{"compound": "decomposition of surface-bound SiHOC(CH3)(CHC(CH3)(O)) to adsorbed acetylacetonate and adsorbed SiH on rhodium (100)", "system": "acac: acetylacetonate", "method": "r²SCAN+rVV10//rev-vdW-DF2", "remark": "not checked against measurements", "reaction energy for separately adsorbed reactants and products [eV]": -0.37}
{"compound": "the reaction Ir(CH2CHCH2)2* + H* → Ir(CH2CHCH2)* + CH3CHCH2* on Ir(100)", "method": "RPBE//rev-vdW-DF2", "remark": "this method puts whole depositions too far uphill", "reaction energy for separately adsorbed reactants and products [eV]": 0.11}